{"formula": "Ag5Cu2", "sg": "No. 12", "case": "neutral native silver interstitial (Ag_i), simulation box of 35 atoms", "xc": "DFT (r2SCAN)", "density of states N(E) averaged over approximately EF ± 0.4 eV [states/eV per atom]": 0.271}
{"formula": "CaNi4AsP2", "sg": "No. 123", "case": "selenium-on-phosphorus substitution (Se_P), 1 of 8 replaced", "xc": "hybrid DFT (HSE06)", "density of states N(E) averaged over approximately EF ± 0.4 eV [states/eV per atom]": 0.331}
{"formula": "Ag5InSn", "sg": "P4/mmm", "case": "neutral In vacancy, 28-atom cell", "xc": "r²SCAN+SOC", "remark": "doubtful", "density of states N(E) averaged over approximately EF ± 0.4 eV [states/eV per atom]": 0.357}
{"formula": "Pd5In2Ge", "sg": "No. 55", "case": "zinc-on-indium substitution (Zn_In), 1 of 8 replaced", "xc": "r²SCAN+SOC", "density of states N(E) averaged over approximately EF ± 0.4 eV [states/eV per atom]": 0.355}
{"formula": "Zr3NiCu2Al3", "sg": "No. 157", "xc": "DFT (PBEsol)", "density of states N(E) averaged over approximately EF ± 0.4 eV [states/eV per atom]": 0.583}
{"formula": "Ni2B", "sg": "No. 140", "case": "beryllium-on-nickel substitution (Be_Ni), 1 of 16 replaced", "xc": "OFR2", "density of states N(E) averaged over approximately EF ± 0.4 eV [states/eV per atom]": 0.586}
{"formula": "Nb4WSe10", "sg": "Cm", "case": "neutral Se vacancy (site 3 of 10), 45-atom cell", "xc": "DFT (r2SCAN)", "density of states N(E) averaged over approximately EF ± 0.4 eV [states/eV per atom]": 0.627}
{"formula": "Mn3FeAl4", "sg": "No. 123", "case": "cobalt-on-iron substitution (Co_Fe), 1 of 4 replaced", "xc": "DFT (PBEsol)", "density of states N(E) averaged over approximately EF ± 0.4 eV [states/eV per atom]": 0.750, "spin polarization P close to the Fermi level [%]": -22.11, "largest local magnetic moment (spin contribution) [Bohr magnetons]": 2.188}